cubic HfC (Fm-3m), Mo dissolved, Δμi ≤ 0 and vacancy E_f ≥ 0 as the only bounds on the rich limits, no limits from other compounds
functional: PBEsol on r²SCAN geometries
remark: the same calculation in r2SCAN missed its lab check; this route is in doubt
equilibrium activation energy of diffusion by Hf vacancies, from its most stable site (Hf-rich): 13.32 eV
equilibrium activation energy of diffusion by Hf vacancies, from its most stable site (C-rich): 12.10 eV

cubic HfN (Fm-3m), Os dissolved, Δμi ≤ 0 and vacancy E_f ≥ 0 as the only bounds on the rich limits, no limits from other compounds
functional: PBEsol on r²SCAN geometries
remark: the same calculation in r2SCAN missed its lab check
equilibrium activation energy of diffusion by Hf vacancies, from its most stable site (Hf-rich): 4.91 eV
equilibrium activation energy of diffusion by N vacancies, from its most stable site (Hf-rich): 3.16 eV
equilibrium activation energy of diffusion by Hf vacancies, from its most stable site (N-rich): 2.65 eV
equilibrium activation energy of diffusion by N vacancies, from its most stable site (N-rich): 8.50 eV